Calculated properties

MgZrSi (space group P-6m2, hexagonal) was studied in HISS, where its second-order elastic constant C13 equals 67.21 GPa, its second-order elastic constant C33 equals 125.0 GPa, its second-order elastic constant C44 equals 71.91 GPa, its Poisson's ratio (Voigt–Reuss–Hill average) equals 0.268, its v_L (polycrystal) equals 6.413 km s⁻¹ and its transverse acoustic velocity v_T in polycrystalline form equals 3.611 km s⁻¹.

NiPtCo4 (space group P6/mmm, hexagonal) was studied in DFT-PBEsol, where its second-order elastic constant C13 equals 136.3 GPa, its second-order elastic constant C33 equals 439.3 GPa, its second-order elastic constant C44 equals 44.16 GPa, its maximum site-projected spin moment equals 1.783 μB, its Poisson's ratio (Voigt–Reuss–Hill average) equals 0.338 and its v_L (polycrystal) equals 5.470 km s⁻¹.

Within DFT-PBEsol, WCuAl2 (space group P4/mmm) is found to have a second-order elastic constant C13 of 141.9 GPa, a second-order elastic constant C33 of 236.7 GPa, a second-order elastic constant C44 of 110.3 GPa, a Poisson's ratio (Voigt–Reuss–Hill average) of 0.309, a v_L (polycrystal) of 5.467 km s⁻¹ and a transverse acoustic velocity v_T in polycrystalline form of 2.872 km s⁻¹.

Within DFT-PBEsol, ordered Na0.5Li1.5Se (space group P-4m2, tetragonal) is found to have a second-order elastic constant C13 of 17.92 GPa, a second-order elastic constant C33 of 60.61 GPa, a second-order elastic constant C44 of 14.47 GPa, a Poisson's ratio (Voigt–Reuss–Hill average) of 0.264, a v_L (polycrystal) of 4.453 km s⁻¹ and a transverse acoustic velocity v_T in polycrystalline form of 2.522 km s⁻¹.

Within DFT-HSE06, AlCaSr2 (space group P4mm, tetragonal) is found to have a second-order elastic constant C13 of 14.21 GPa, a second-order elastic constant C33 of 26.44 GPa, a second-order elastic constant C44 of 16.67 GPa, a Poisson's ratio (Voigt–Reuss–Hill average) of 0.224, a v_L (polycrystal) of 3.848 km s⁻¹ and a transverse acoustic velocity v_T in polycrystalline form of 2.294 km s⁻¹.

Within DFT-PBEsol, RbNaCdSnS4 (space group I-4) is found to have a second-order elastic constant C13 of 19.38 GPa, a second-order elastic constant C33 of 23.41 GPa, a second-order elastic constant C44 of 12.00 GPa, a Poisson's ratio (Voigt–Reuss–Hill average) of 0.311, a v_L (polycrystal) of 3.449 km s⁻¹ and a transverse acoustic velocity v_T in polycrystalline form of 1.807 km s⁻¹.

Within DFT-PBEsol, GaBiF6 (space group R-3, rhombohedral) is found to have a second-order elastic constant C13 of 13.23 GPa, a second-order elastic constant C33 of 54.63 GPa, a second-order elastic constant C44 of 33.29 GPa, a Poisson's ratio (Voigt–Reuss–Hill average) of 0.013, a v_L (polycrystal) of 2.698 km s⁻¹ and a transverse acoustic velocity v_T in polycrystalline form of 1.895 km s⁻¹.

Within optPBE-vdW, LuKO2 (space group P6_3/mmc, hexagonal) is found to have a second-order elastic constant C13 of 36.99 GPa, a second-order elastic constant C33 of 166.0 GPa, a second-order elastic constant C44 of 34.59 GPa, a Poisson's ratio (Voigt–Reuss–Hill average) of 0.252, a v_L (polycrystal) of 5.010 km s⁻¹ and a transverse acoustic velocity v_T in polycrystalline form of 2.886 km s⁻¹.

ordered MgS0.25Se0.5Te0.25 (space group R3m, rhombohedral) was studied in DFT-PBEsol, where its second-order elastic constant C13 equals 31.14 GPa, its second-order elastic constant C33 equals 76.59 GPa, its second-order elastic constant C44 equals 11.53 GPa, its Poisson's ratio (Voigt–Reuss–Hill average) equals 0.358, its v_L (polycrystal) equals 4.496 km s⁻¹ and its transverse acoustic velocity v_T in polycrystalline form equals 2.115 km s⁻¹.

Within DFT-PBEsol, ScGa2AlN4 (space group P-42m) is found to have a second-order elastic constant C13 of 146.2 GPa, a second-order elastic constant C33 of 230.2 GPa, a second-order elastic constant C44 of 104.9 GPa, a Poisson's ratio (Voigt–Reuss–Hill average) of 0.316, a v_L (polycrystal) of 7.666 km s⁻¹ and a transverse acoustic velocity v_T in polycrystalline form of 3.975 km s⁻¹.

Within HISS, AlB2P2Sb (space group P3m1, trigonal) is found to have a second-order elastic constant C13 of 48.22 GPa, a second-order elastic constant C33 of 291.1 GPa, a second-order elastic constant C44 of 78.00 GPa, a Poisson's ratio (Voigt–Reuss–Hill average) of 0.200, a calculated Vickers hardness (empirical relation) of 13.43 GPa and a v_L (polycrystal) of 7.790 km s⁻¹.

Within DFT-PBEsol, Al2Fe3Si (space group P4/mmm, tetragonal) (remark: doubtful: it relaxed to a cell whose proportions differ from the given one's by over 8%) is found to have a second-order elastic constant C13 of 146.2 GPa, a second-order elastic constant C33 of 328.6 GPa, a second-order elastic constant C44 of 156.0 GPa, a maximum site-projected spin moment of 0.635 μB, a Poisson's ratio (Voigt–Reuss–Hill average) of 0.250 and a v_L (polycrystal) of 7.803 km s⁻¹.

PbGe3Si2N8 (space group R-3m) was studied in DFT-PBEsol, where its second-order elastic constant C13 equals 99.05 GPa, its second-order elastic constant C33 equals 477.1 GPa, its second-order elastic constant C44 equals 147.1 GPa, its Poisson's ratio (Voigt–Reuss–Hill average) equals 0.219, its v_L (polycrystal) equals 7.973 km s⁻¹ and its transverse acoustic velocity v_T in polycrystalline form equals 4.784 km s⁻¹.

AlAgSiSe4 (space group I-4, tetragonal) was studied in DFT-PBEsol, where its second-order elastic constant C13 equals 32.54 GPa, its second-order elastic constant C33 equals 56.07 GPa, its second-order elastic constant C44 equals 29.63 GPa, its Poisson's ratio (Voigt–Reuss–Hill average) equals 0.270, its v_L (polycrystal) equals 3.715 km s⁻¹ and its transverse acoustic velocity v_T in polycrystalline form equals 2.085 km s⁻¹.

Within DFT-HSE06, Tl2GaZr (space group I4/mmm, tetragonal) is found to have a second-order elastic constant C13 of 43.00 GPa, a second-order elastic constant C33 of 137.4 GPa, a second-order elastic constant C44 of 47.30 GPa, a Poisson's ratio (Voigt–Reuss–Hill average) of 0.259, a v_L (polycrystal) of 3.639 km s⁻¹ and a transverse acoustic velocity v_T in polycrystalline form of 2.077 km s⁻¹.

ordered Mg0.5Zn0.5S0.625Se0.375 (space group P3m1, trigonal) was studied in DFT-PBEsol, where its second-order elastic constant C13 equals 40.26 GPa, its second-order elastic constant C33 equals 109.2 GPa, its second-order elastic constant C44 equals 15.65 GPa, its Poisson's ratio (Voigt–Reuss–Hill average) equals 0.345, its v_L (polycrystal) equals 5.018 km s⁻¹ and its transverse acoustic velocity v_T in polycrystalline form equals 2.439 km s⁻¹.

Within DFT-PBEsol, ZnBe2Se2Te (space group I-4m2, tetragonal) is found to have a second-order elastic constant C13 of 49.26 GPa, a second-order elastic constant C33 of 105.4 GPa, a second-order elastic constant C44 of 50.23 GPa, a Poisson's ratio (Voigt–Reuss–Hill average) of 0.255, a v_L (polycrystal) of 4.890 km s⁻¹ and a transverse acoustic velocity v_T in polycrystalline form of 2.805 km s⁻¹.

MgRbH2F (space group P4/mmm, tetragonal) was studied in DFT (LDA), where its second-order elastic constant C13 equals 32.12 GPa, its second-order elastic constant C33 equals 128.7 GPa, its second-order elastic constant C44 equals 47.38 GPa, its Poisson's ratio (Voigt–Reuss–Hill average) equals 0.193, its v_L (polycrystal) equals 5.599 km s⁻¹ and its transverse acoustic velocity v_T in polycrystalline form equals 3.453 km s⁻¹.

CdAl4As4Se (space group R3m) was studied in DFT-PBEsol, where its second-order elastic constant C13 equals 38.67 GPa, its second-order elastic constant C33 equals 132.2 GPa, its second-order elastic constant C44 equals 28.32 GPa, its Poisson's ratio (Voigt–Reuss–Hill average) equals 0.289, its v_L (polycrystal) equals 5.170 km s⁻¹ and its transverse acoustic velocity v_T in polycrystalline form equals 2.815 km s⁻¹.

Within DFT-PBEsol, ordered Mg0.5Cd0.5SnP2 (space group I-4, tetragonal) is found to have a second-order elastic constant C13 of 51.11 GPa, a second-order elastic constant C33 of 84.50 GPa, a second-order elastic constant C44 of 38.11 GPa, a Poisson's ratio (Voigt–Reuss–Hill average) of 0.307, a v_L (polycrystal) of 4.901 km s⁻¹ and a transverse acoustic velocity v_T in polycrystalline form of 2.585 km s⁻¹.

Zn3Se2Te (space group P3m1, trigonal) was studied in DFT-PBEsol, where its second-order elastic constant C13 equals 35.19 GPa, its second-order elastic constant C33 equals 108.5 GPa, its second-order elastic constant C44 equals 23.19 GPa, its Poisson's ratio (Voigt–Reuss–Hill average) equals 0.304, its v_L (polycrystal) equals 4.145 km s⁻¹ and its transverse acoustic velocity v_T in polycrystalline form equals 2.200 km s⁻¹.

Within DFT-PBEsol, HfSi5C6 (space group R3) is found to have a second-order elastic constant C13 of 99.35 GPa, a second-order elastic constant C33 of 334.0 GPa, a second-order elastic constant C44 of 126.0 GPa, a Poisson's ratio (Voigt–Reuss–Hill average) of 0.243, a v_L (polycrystal) of 8.676 km s⁻¹ and a transverse acoustic velocity v_T in polycrystalline form of 5.056 km s⁻¹.

Within DFT-PBEsol, Cs6OPo2 (space group P-3m1, trigonal) is found to have a second-order elastic constant C13 of 7.41 GPa, a second-order elastic constant C33 of 20.67 GPa, a second-order elastic constant C44 of 5.18 GPa, a Poisson's ratio (Voigt–Reuss–Hill average) of 0.272, a v_L (polycrystal) of 2.050 km s⁻¹ and a transverse acoustic velocity v_T in polycrystalline form of 1.147 km s⁻¹.

Within SOGGA, Ru2PtTi (space group P4/mmm, tetragonal) is found to have a second-order elastic constant C13 of 224.7 GPa, a second-order elastic constant C33 of 404.4 GPa, a second-order elastic constant C44 of 213.3 GPa, a ħω_p (directional average) of 6.471 eV, an intraband plasma frequency ω_p (E ∥ ab) of 6.580 eV and an intraband plasma frequency ω_p (E ∥ c) of 6.247 eV.

Within DFT-PBEsol, CuAgZnPd (space group P4mm, tetragonal) is found to have a second-order elastic constant C13 of 143.4 GPa, a second-order elastic constant C33 of 156.7 GPa, a second-order elastic constant C44 of 84.72 GPa, a ħω_p (directional average) of 7.075 eV, an intraband plasma frequency ω_p (E ∥ ab) of 6.956 eV and an intraband plasma frequency ω_p (E ∥ c) of 7.308 eV.

RhTaZr2 (space group P4/mmm, tetragonal) was studied in DFT-HSE06, where its second-order elastic constant C13 equals 122.0 GPa, its second-order elastic constant C33 equals 210.6 GPa, its second-order elastic constant C44 equals 76.43 GPa, its Poisson's ratio (Voigt–Reuss–Hill average) equals 0.326, its v_L (polycrystal) equals 4.888 km s⁻¹ and its transverse acoustic velocity v_T in polycrystalline form equals 2.486 km s⁻¹.

Within DFT-PBEsol, AgAuNiSr (space group R3m, rhombohedral) is found to have a second-order elastic constant C13 of 25.72 GPa, a second-order elastic constant C33 of 80.89 GPa, a second-order elastic constant C44 of 12.71 GPa, a Poisson's ratio (Voigt–Reuss–Hill average) of 0.319, a v_L (polycrystal) of 3.216 km s⁻¹ and a transverse acoustic velocity v_T in polycrystalline form of 1.657 km s⁻¹.

GaPtRhHf (space group I-4m2, tetragonal) was studied in DFT-PBEsol, where its second-order elastic constant C13 equals 167.2 GPa, its second-order elastic constant C33 equals 322.1 GPa, its second-order elastic constant C44 equals 65.71 GPa, its ħω_p (directional average) equals 2.479 eV, its intraband plasma frequency ω_p (E ∥ c) equals 3.335 eV and its direction-averaged ρλ equals 47.13 10⁻¹⁶ Ω m².

ThOHBr (space group R-3m, rhombohedral) was studied in rVV10, where its second-order elastic constant C13 equals 15.44 GPa, its second-order elastic constant C33 equals 51.39 GPa, its second-order elastic constant C44 equals 12.28 GPa and its Poisson's ratio (Voigt–Reuss–Hill average) equals 0.252.

Within DFT-PBEsol, AlGa4InN6 (space group P3m1, trigonal) is found to have a second-order elastic constant C13 of 93.63 GPa, a second-order elastic constant C33 of 364.9 GPa, a second-order elastic constant C44 of 77.21 GPa, a Poisson's ratio (Voigt–Reuss–Hill average) of 0.276, a calculated Vickers hardness (empirical relation) of 14.18 GPa and a v_L (polycrystal) of 7.174 km s⁻¹.

Within DFT-HSE06, MnHf2 (space group I4/mmm, tetragonal) is found to have a second-order elastic constant C13 of 66.01 GPa, a second-order elastic constant C33 of 223.7 GPa, a second-order elastic constant C44 of 73.87 GPa, a Poisson's ratio (Voigt–Reuss–Hill average) of 0.257, a v_L (polycrystal) of 4.273 km s⁻¹ and a transverse acoustic velocity v_T in polycrystalline form of 2.444 km s⁻¹.

Within DFT-PBEsol, ordered Ga0.25Al0.75P0.5Sb0.5 (space group P-4m2, tetragonal) is found to have a second-order elastic constant C13 of 51.08 GPa, a second-order elastic constant C33 of 94.16 GPa, a second-order elastic constant C44 of 45.35 GPa, a Poisson's ratio (Voigt–Reuss–Hill average) of 0.273, a calculated Vickers hardness (empirical relation) of 5.461 GPa and a v_L (polycrystal) of 5.458 km s⁻¹.